gas-phase ligand-exchange reaction MoH2(O)Cl2 + BH3 → MoH3(O)Cl + BH2Cl | collision-limit rate theory on CCSD(T)//ωB97X-D3(BJ) (remark: not checked against measurements; no saddle was found, and the real rate may be far lower; the pair may lose H2 instead) | log10 of the upper-bound bimolecular rate constant in cm³/(molecule·s) at 100 °C (high-pressure limit) -9.2 | log10 of the upper-bound bimolecular rate constant in cm³/(molecule·s) at 200 °C (high-pressure limit) -9.2 | log10 of the upper-bound bimolecular rate constant in cm³/(molecule·s) at 300 °C (high-pressure limit) -9.1 | log10 of the upper-bound bimolecular rate constant in cm³/(molecule·s) at 400 °C (high-pressure limit) -9.1
gas-phase protolysis Cu(dmap)2 + H2O2 → Cu(dmap)(OOH) + Hdmap, Hdmap: 1-dimethylamino-2-propanol, dmap: 1-dimethylamino-2-propoxide | collision-limit rate theory on r2SCAN-D4//ωB97X-D3(BJ) (remark: the same calculation in ωB97M-V missed its lab check on rates; no saddle was found, and the real rate may be far lower) | log10 of the upper-bound bimolecular rate constant in cm³/(molecule·s) at 100 °C (high-pressure limit) -15.3 | log10 of the upper-bound bimolecular rate constant in cm³/(molecule·s) at 200 °C (high-pressure limit) -13.5 | log10 of the upper-bound bimolecular rate constant in cm³/(molecule·s) at 300 °C (high-pressure limit) -12.3 | log10 of the upper-bound bimolecular rate constant in cm³/(molecule·s) at 400 °C (high-pressure limit) -11.5
gas-phase ligand-exchange reaction Rh(CH3)Cl2 + Al(CH3)3 → Rh(CH3)2Cl + Al(CH3)2Cl | collision theory for hard spheres 5 Å across (remark: not checked against measurements; no saddle was found, and the real rate may be far lower; needs a change of spin, so may be far slower) | base-10 logarithm of an upper bound to the singlet-path bimolecular rate constant in cm³ molecule⁻¹ s⁻¹ at 100 °C in the high-pressure limit -9.5 | base-10 logarithm of an upper bound to the singlet-path bimolecular rate constant in cm³ molecule⁻¹ s⁻¹ at 200 °C in the high-pressure limit -9.5 | base-10 logarithm of an upper bound to the singlet-path bimolecular rate constant in cm³ molecule⁻¹ s⁻¹ at 300 °C in the high-pressure limit -9.4 | base-10 logarithm of an upper bound to the singlet-path bimolecular rate constant in cm³ molecule⁻¹ s⁻¹ at 400 °C in the high-pressure limit -9.4
the gas-phase protolysis ScH2Br + H2 → ScH3 + HBr | collision-limit rate theory on PW6B95-D3(BJ)//ωB97X-D3(BJ) (remark: the same calculation in ωB97M-V missed its lab check on rates; no saddle was found, and the real rate may be far lower) | log10 of the upper-bound bimolecular rate constant in cm³/(molecule·s) at 100 °C (high-pressure limit) -40.2 | log10 of the upper-bound bimolecular rate constant in cm³/(molecule·s) at 200 °C (high-pressure limit) -33.6 | log10 of the upper-bound bimolecular rate constant in cm³/(molecule·s) at 300 °C (high-pressure limit) -29.3 | log10 of the upper-bound bimolecular rate constant in cm³/(molecule·s) at 400 °C (high-pressure limit) -26.2
the gas-phase protolysis Ti(N(CH3)2)4 + HI → Ti(N(CH3)2)3I + HN(CH3)2 | collision theory for hard spheres 5 Å across (remark: not checked against measurements; no saddle was found, and the real rate may be far lower; a second search found a slower path, over a saddle) | log10 of the upper-bound bimolecular rate constant in cm³/(molecule·s) at 100 °C (high-pressure limit) -9.6 | log10 of the upper-bound bimolecular rate constant in cm³/(molecule·s) at 200 °C (high-pressure limit) -9.6 | log10 of the upper-bound bimolecular rate constant in cm³/(molecule·s) at 300 °C (high-pressure limit) -9.5 | log10 of the upper-bound bimolecular rate constant in cm³/(molecule·s) at 400 °C (high-pressure limit) -9.5
gas-phase ligand-exchange reaction RuCl2(CO)3 + Zn(C2H5)2 → Ru(C2H5)Cl(CO)3 + Zn(C2H5)Cl | collision theory for hard spheres 5 Å across (remark: not checked against measurements; no saddle was found, and the real rate may be far lower) | log10 of the upper-bound bimolecular rate constant in cm³/(molecule·s) at 100 °C (high-pressure limit) -9.6 | log10 of the upper-bound bimolecular rate constant in cm³/(molecule·s) at 200 °C (high-pressure limit) -9.6 | log10 of the upper-bound bimolecular rate constant in cm³/(molecule·s) at 300 °C (high-pressure limit) -9.5 | log10 of the upper-bound bimolecular rate constant in cm³/(molecule·s) at 400 °C (high-pressure limit) -9.5
gas-phase ligand-exchange reaction ScBr3 + BCl3 → ScBr2Cl + BBrCl2 | collision-limit rate theory on PBE0-D3(BJ)//ωB97X-D3(BJ) (remark: not checked against measurements; no saddle was found, and the real rate may be far lower) | log10 of the upper-bound bimolecular rate constant in cm³/(molecule·s) at 100 °C (high-pressure limit) -10.4 | log10 of the upper-bound bimolecular rate constant in cm³/(molecule·s) at 200 °C (high-pressure limit) -10.0 | log10 of the upper-bound bimolecular rate constant in cm³/(molecule·s) at 300 °C (high-pressure limit) -9.8 | log10 of the upper-bound bimolecular rate constant in cm³/(molecule·s) at 400 °C (high-pressure limit) -9.7
gas-phase reaction HfH2F2 + H2 → HfH3F + HF | collision-limit rate theory on CCSD(T)//ωB97X-D3(BJ) (remark: the same calculation in ωB97M-V missed its lab check on rates; no saddle was found, and the real rate may be far lower) | log10 of the upper-bound bimolecular rate constant in cm³/(molecule·s) at 100 °C (high-pressure limit) -41.0 | log10 of the upper-bound bimolecular rate constant in cm³/(molecule·s) at 200 °C (high-pressure limit) -34.1 | log10 of the upper-bound bimolecular rate constant in cm³/(molecule·s) at 300 °C (high-pressure limit) -29.6 | log10 of the upper-bound bimolecular rate constant in cm³/(molecule·s) at 400 °C (high-pressure limit) -26.4
the gas-phase ligand exchange AlF3 + GeH4 → AlHF2 + GeH3F | collision-limit rate theory on ωB97M-V//ωB97X-D3(BJ) (remark: not checked against measurements; no saddle was found, and the real rate may be far lower) | log10 of the upper-bound bimolecular rate constant in cm³/(molecule·s) at 100 °C (high-pressure limit) -23.5 | log10 of the upper-bound bimolecular rate constant in cm³/(molecule·s) at 200 °C (high-pressure limit) -20.3 | log10 of the upper-bound bimolecular rate constant in cm³/(molecule·s) at 300 °C (high-pressure limit) -18.1 | log10 of the upper-bound bimolecular rate constant in cm³/(molecule·s) at 400 °C (high-pressure limit) -16.6
gas-phase reaction of HfF4 with (CH3)2NNH2 to form Hf(CH3N(CH3)NH)F3 by proton transfer and HF elimination | collision-limit rate theory on ωB97M-V//ωB97X-D3(BJ) (remark: this method missed its lab check on rates; no saddle was found, and the real rate may be far lower) | log10 of the upper-bound bimolecular rate constant in cm³/(molecule·s) at 100 °C (high-pressure limit) -17.4 | log10 of the upper-bound bimolecular rate constant in cm³/(molecule·s) at 200 °C (high-pressure limit) -15.9 | log10 of the upper-bound bimolecular rate constant in cm³/(molecule·s) at 300 °C (high-pressure limit) -14.9 | log10 of the upper-bound bimolecular rate constant in cm³/(molecule·s) at 400 °C (high-pressure limit) -14.2
gas-phase reaction Mo(NH2)3Cl + NH3 → Mo(NH2)4 + HCl | collision-limit rate theory on CCSD(T)//ωB97X-D3(BJ) (remark: the same calculation in ωB97M-V missed its lab check on rates; no saddle was found, and the real rate may be far lower; needs a change of spin, so may be far slower) | base-10 logarithm of an upper bound to the singlet-path bimolecular rate constant in cm³ molecule⁻¹ s⁻¹ at 100 °C in the high-pressure limit -22.7 | base-10 logarithm of an upper bound to the singlet-path bimolecular rate constant in cm³ molecule⁻¹ s⁻¹ at 200 °C in the high-pressure limit -20.2 | base-10 logarithm of an upper bound to the singlet-path bimolecular rate constant in cm³ molecule⁻¹ s⁻¹ at 300 °C in the high-pressure limit -18.6 | base-10 logarithm of an upper bound to the singlet-path bimolecular rate constant in cm³ molecule⁻¹ s⁻¹ at 400 °C in the high-pressure limit -17.4
gas-phase ligand-exchange reaction Al(C2H5)Cl2 + Zn(C2H5)2 → Al(C2H5)2Cl + Zn(C2H5)Cl | collision-limit rate theory on r2SCAN-D4//ωB97X-D3(BJ) (remark: not checked against measurements; no saddle was found, and the real rate may be far lower) | log10 of the upper-bound bimolecular rate constant in cm³/(molecule·s) at 100 °C (high-pressure limit) -9.9 | log10 of the upper-bound bimolecular rate constant in cm³/(molecule·s) at 200 °C (high-pressure limit) -10.0 | log10 of the upper-bound bimolecular rate constant in cm³/(molecule·s) at 300 °C (high-pressure limit) -10.0 | log10 of the upper-bound bimolecular rate constant in cm³/(molecule·s) at 400 °C (high-pressure limit) -9.9